Simulation summary

- LiBeP (R3m), bands: hse06, direction: fastest, kelvin: 300, field: 100, length: 50: ensemble Monte Carlo (on r²SCAN's valleys corrected by HSE06) maximum electron drift velocity 1.56 10⁷ cm/s, field E at which electron v_d reaches 90% of v_max 160 kV/cm, electron drift velocity reduction from E_peak to 2E_peak 11 %, electron drift velocity v_d at E = 100 kV/cm 1.22 10⁷ cm/s, average electron energy at 100 kV/cm 0.073 eV, mean electron velocity over the first 50 nm of travel (E = 100 kV/cm) 1.18 10⁷ cm/s